{"compound": "Nb4VC5", "space_group": "C2/m", "system": "B_C (next to 4 Nb and 2 V), 1 in 15", "method": "HSE06", "ΔE_sub [eV]": -0.03}
{"compound": "LaRuFeP2", "space_group": "I-4m2", "system": "Hf substituting for La, 1 in 5", "method": "r²SCAN", "DOS within ~0.4 eV of EF [states/eV per atom]": 0.497}
{"compound": "HfPd2In", "system": "(110) film, about 10 Å thick, with Sn for the outermost In", "method": "GGA-PBEsol", "mean nearest-neighbor separation [Å]": 2.727, "thickness between the outermost atoms [Å]": 7.307, "nearest-neighbour separation between a substitutional atom and the host film [Å]": 2.936}
{"compound": "L12 AuCu3", "system": "Pb_Au, 1 in 8", "method": "HSEsol", "DOS within ~0.4 eV of EF [states/eV per atom]": 0.221}